Simulation summary

[r2SCAN+rVV10] glassy Se57Sb28Si10S5 (remark: a learned potential made the glass): density = 4.527 g/cm³, Young's modulus = 15.8 GPa, mean coordination = 2.53, mean bond length = 2.516 Å, formation energy = -0.274 eV/atom
[HSE06] glassy SiO2-MgO-Al2O3-Y2O3 (molar ratio 44.6:41.1:11.4:2.9) (remark: a learned potential made the glass): theoretical gap with tail states = 5.40 eV
[r2SCAN+rVV10] amorphous Si79B21 oxynitride with 43% N (remark: a learned potential made the glass): density = 2.517 g/cm³, Young's modulus = 128 GPa, mean coordination of the cations = 3.76, mean bond length = 1.641 Å, formation energy = -1.97 eV/atom
[r2SCAN+rVV10] glassy Te50S34As16 (remark: a learned potential made the glass): density = 4.599 g/cm³, Young's modulus = 15.8 GPa, mean coordination = 2.26, mean bond length = 2.530 Å, formation energy = 0.0659 eV/atom
[r2SCAN+rVV10] glassy ZrO2-TiO2-Bi2O3 (molar ratio 53.8:38.7:7.5) (remark: a learned potential made the glass): density = 5.548 g/cm³, Young's modulus = 118 GPa, mean coordination of the cations = 6.18, mean bond length = 2.107 Å, formation energy = -3.26 eV/atom
[r2SCAN with HSE06's shift] glassy Se50Sb26Ge15Te9 (remark: a learned potential made the glass; this method failed a lab check: Tauc gap, between like materials): theoretical Tauc gap = 1.29 eV
[r2SCAN] amorphous Zr51Pb49 oxide (remark: a learned potential made the glass): static dielectric constant = 21.6
[r2SCAN] amorphous B59N30H11 at 1.821 g/cm³ (remark: a learned potential made the glass): static dielectric constant = 5.71
[r2SCAN+D3] glassy S50Ge25Ga15Si10 (remark: a learned potential made the glass): formation energy = -0.395 eV/atom
[r2SCAN+rVV10] glassy HfO2-SiO2 (42 mol% SiO2, balance HfO2) (remark: a learned potential made the glass): density = 6.282 g/cm³, Young's modulus = 110 GPa, mean coordination of the cations = 5.21, mean bond length = 1.943 Å, formation energy = -3.36 eV/atom
[r2SCAN+rVV10] glassy Se62S23P15 (remark: a learned potential made the glass): density = 3.467 g/cm³, Young's modulus = 12.3 GPa, mean coordination = 2.16, mean bond length = 2.264 Å, formation energy = 0.0358 eV/atom
[r2SCAN with HSE06's shift] glassy TiO2-HfO2-ZrO2 (37 mol% HfO2 and 24 mol% ZrO2, balance TiO2) (remark: a learned potential made the glass): theoretical Tauc gap = 4.34 eV, refractive index at 633 nm = 2.214
[r2SCAN+rVV10] glassy Se53Te37As10 (remark: a learned potential made the glass): density = 4.966 g/cm³, Young's modulus = 16.4 GPa, mean coordination = 2.21, mean bond length = 2.564 Å, formation energy = 0.0722 eV/atom
[r2SCAN+rVV10] amorphous Zn54In46 oxide (remark: a learned potential made the glass): density = 6.273 g/cm³, Young's modulus = 99.0 GPa, mean coordination of the cations = 4.79, mean bond length = 2.076 Å, formation energy = -1.65 eV/atom
[r2SCAN+rVV10] amorphous Hf72Si28 oxynitride with 50% N (remark: a learned potential made the glass): density = 8.163 g/cm³, Young's modulus = 154 GPa, mean coordination of the cations = 5.38, mean bond length = 2.050 Å, formation energy = -2.48 eV/atom
[r2SCAN with HSE06's shift] glassy SiO2-B2O3-Al2O3 (molar ratio 76.5:14.2:9.3) (remark: a learned potential made the glass): theoretical Tauc gap = 7.54 eV, refractive index at 633 nm = 1.484